DFT results

We ran HSE06//r²SCAN+rVV10 on the reaction O(surface) + F2(g) → 2 F(surface) + 1/2 O2(g) on wurtzite ZnO(0001) slab prefluorinated with 5.6 bridge-site F/nm² and then modified by substituting 2 F for each of 3.7 O/nm² (lateral cell area of 1.08 nm²) (remark: not checked against measurements; the polar slab has an unscreened field) and found that its avg. reaction energy, zero to current coverage is -4.74 eV.

We ran rev-vdW-DF2//r²SCAN+rVV10 on the reaction H2O(g) → O(surface) + H2(g) on monolayer MoS2, after adsorbing 0.7 O per nm² (1.40 nm² cell) (remark: not checked against measurements) and found that its avg. reaction energy, zero to current coverage is 1.87 eV.